First-principles data

compound; measured; theory; remark; result
P-6m2 MoP(10-11) on Pmn21 Cu2CdSiSe4(110); -; r²SCAN+rVV10 with HSE06 band edges; this method failed a lab check: a barrier's change between two metals on one substrate; "n-type SBH 0.276 eV; p-type SBH 1.30 eV"
C2 Ni5Ge3(100) on Fm-3m Mg2Ge(110); -; r²SCAN+rVV10 with HSE06 band edges; this method failed a lab check: a barrier's change between two metals on one substrate; "n-type SBH 0.168 eV; p-type SBH 0.253 eV"
LaOF(100) (P4/nmm) covered by IrSi(010) (Pnma); -; r²SCAN+rVV10 with HSE06 band edges; this method failed a lab check: a barrier's change between two metals on one substrate; "n-type SBH 2.73 eV; p-type SBH 3.67 eV"
monolayer GeS on CoSi2(111); -; r²SCAN+rVV10 with HSE06 band edges; "the sheet didn't stay whole; this method failed a lab check: a barrier's change between two contacts, against spectra"; "n-type SBH 1.06 eV; p-type SBH 1.34 eV"
WS₂(0001) (P6₃/mmc) covered by Au(111) (Fm-3m); -; r²SCAN+rVV10 with HSE06 band edges; this method failed a lab check: a barrier's change between two metals on one substrate; "n-type SBH 0.800 eV; p-type SBH 0.704 eV"
Fm-3m Al(100) on P21/c ZrO2(111); Al on ZrO2: Schottky barrier for electrons 1.6 eV (film, internal photoemission); r²SCAN+rVV10 with HSE06 band edges; this method failed a lab check: a barrier's change between two metals on one substrate; "n-type SBH 0.761 eV; p-type SBH 4.44 eV"
RuAl(110) contact to single-layer α-In₂Se₃ (tetrahedral In down); -; r²SCAN+rVV10 with HSE06 band edges; "the sheet didn't stay whole; this method failed a lab check: a barrier's change between two contacts, against spectra"; "n-type SBH 0.132 eV; p-type SBH 1.41 eV"
CaF₂(110) (fluorite structure)–RuAl(110) interface; -; r²SCAN+rVV10 with HSE06 band edges; -; n-type SBH 3.60 eV
TiSe₂ contact to single-layer phosphorene; -; r²SCAN+rVV10 with HSE06 band edges; this method failed a lab check: a barrier's change between two contacts, against spectra; "n-type SBH 1.26 eV; p-type SBH 0.256 eV"
HfSe₂(0001) (P-3m1) covered by Cr₃C(001) (Pnma); -; r²SCAN+rVV10 with HSE06 band edges; this method failed a lab check: a barrier's change between two metals on one substrate; "n-type SBH 0.167 eV; p-type SBH 0.832 eV"
CaZn₂As₂(0001) (P-3m1) covered by Ta(110) (Im-3m); -; r²SCAN+rVV10 with HSE06 band edges; this method failed a lab check: a barrier's change between two metals on one substrate; "n-type SBH 0.522 eV; p-type SBH 0.692 eV"
Sr₂TiO₄(001) (I4/mmm) covered by Re(0001) (P6₃/mmc), coincidence cell 2; -; r²SCAN+rVV10 with HSE06 band edges; this method failed a lab check: a barrier's change between two metals on one substrate; "n-type SBH 0.231 eV; p-type SBH 3.30 eV"
Pm-3m RuAl(111) on P-3m1 HfS2(0001); -; r²SCAN+rVV10 with HSE06 band edges; this method failed a lab check: a barrier's change between two metals on one substrate; "n-type SBH 0.254 eV; p-type SBH 1.59 eV"
P6/mmm TiB2(10-12) on Immm Na2PtO2(010), fit 3; -; r²SCAN+rVV10 with HSE06 band edges; this method failed a lab check: a barrier's change between two metals on one substrate; "n-type SBH 1.37 eV; p-type SBH 1.82 eV"
Mo(100) contact to single-layer GaS; -; r²SCAN+rVV10 with HSE06 band edges; "the sheet didn't stay whole; this method failed a lab check: a barrier's change between two contacts, against spectra"; "n-type SBH 1.35 eV; p-type SBH 1.92 eV"
SrS(100) (Fm-3m) covered by Re(10-10) (P6₃/mmc), coincidence cell 2; -; r²SCAN+rVV10 with HSE06 band edges; this method failed a lab check: a barrier's change between two metals on one substrate; "n-type SBH 0.596 eV; p-type SBH 2.82 eV"
Pb₂O₃(100) (P2₁/c) covered by Nb(110) (Im-3m); -; r²SCAN+rVV10 with HSE06 band edges; this method failed a lab check: a barrier's change between two metals on one substrate; "n-type SBH 0.600 eV; p-type SBH 1.39 eV"
MnF₂(100) (P4₂/mnm) covered by TaNi₃(100) (Pmmn); -; r²SCAN+rVV10 with HSE06 band edges; this method failed a lab check: a barrier's change between two metals on one substrate; "n-type SBH 2.92 eV; p-type SBH 1.90 eV"
Cu(111) on BeO(10−10) (wurtzite structure); -; r²SCAN+rVV10 with HSE06 band edges; -; n-type SBH 5.17 eV
LaScO₃(100) (orthorhombic perovskite structure)–K(110) interface; -; r²SCAN+rVV10 with HSE06 band edges; -; n-type SBH 1.42 eV
CdZnTe₂(100) (P-4m2) [zincblende (110)] covered by ZrW₂(110) (Fd-3m); -; r²SCAN+rVV10 with HSE06 band edges; this method failed a lab check: a barrier's change between two metals on one substrate; "n-type SBH 0.803 eV; p-type SBH 0.726 eV"
CuAlO₂(11-20) (P6₃/mmc) covered by TaO₂(101) (P4₂/mnm), coincidence cell 2; -; r²SCAN+rVV10 with HSE06 band edges; this method failed a lab check: a barrier's change between two metals on one substrate; "n-type SBH 1.04 eV; p-type SBH 2.46 eV"
R-3m PtCoO2(0001) on Fm-3m SrTe(100); -; r²SCAN+rVV10 with HSE06 band edges; this method failed a lab check: a barrier's change between two metals on one substrate; "n-type SBH 0.468 eV; p-type SBH 1.73 eV"
SnO(001) (P4/nmm) covered by Sb(0001) (R-3m); -; r²SCAN+rVV10 with HSE06 band edges; this method failed a lab check: a barrier's change between two metals on one substrate; "n-type SBH -0.104 eV; p-type SBH 0.346 eV"
Li₃TaO₄(010) (C2/c) covered by Au(100) (Fm-3m); -; r²SCAN+rVV10 with HSE06 band edges; this method failed a lab check: a barrier's change between two metals on one substrate; "n-type SBH 2.68 eV; p-type SBH 3.48 eV"
CaZn₂As₂(0001) (P-3m1) covered by NdPt₂(111) (Fd-3m); -; r²SCAN+rVV10 with HSE06 band edges; "this method failed a lab check: a barrier's change between two metals on one substrate; 4f levels left out"; "n-type SBH 0.843 eV; p-type SBH 0.370 eV"
BiOI(001) (P4/nmm) covered by VN(100) (Fm-3m); -; r²SCAN+rVV10 with HSE06 band edges; this method failed a lab check: a barrier's change between two metals on one substrate; "n-type SBH -0.499 eV; p-type SBH 2.51 eV"
Fm-3m TiN(100) on P4/nmm LaOF(001); -; r²SCAN+rVV10 with HSE06 band edges; this method failed a lab check: a barrier's change between two metals on one substrate; "n-type SBH 1.94 eV; p-type SBH 4.45 eV"
Im-3m Ta(110) on C2/c Ta2O5(100); Ta on Ta2O5: Schottky barrier for electrons 1.5 eV (passive or anodic film on its parent metal, in electrolyte, internal photoemission); r²SCAN+rVV10 with HSE06 band edges; this method failed a lab check: a barrier's change between two metals on one substrate; "n-type SBH 0.516 eV; p-type SBH 4.17 eV"
P4/mmm MnPd(001) on R-3m CuAlO2(01-12); -; r²SCAN+rVV10 with HSE06 band edges; this method failed a lab check: a barrier's change between two metals on one substrate; "n-type SBH 1.03 eV; p-type SBH 2.47 eV"
PbF₂(111) (Fm-3m) covered by ThN(111) (Fm-3m); -; r²SCAN+rVV10 with HSE06 band edges; this method failed a lab check: a barrier's change between two metals on one substrate; "n-type SBH 1.53 eV; p-type SBH 3.89 eV"
ZrOS(100) (P2₁3) covered by LaS(100) (Fm-3m); -; r²SCAN+rVV10 with HSE06 band edges; this method failed a lab check: a barrier's change between two metals on one substrate; "n-type SBH 0.648 eV; p-type SBH 2.83 eV"